Q: What does PBEsol give for H_O (site 3 of 5) in In2GeSiO7 (space group Cm) (1/21 substitution)?
A: The length of lattice vector a is 6.599 Å, the lattice constant b is 8.889 Å, the unit-cell edge length c is 4.897 Å, the doped-site bond distance d_avg, averaged over the 2 nearest neighbours is 1.896 Å and the change in cell volume per atom is 2.274 %.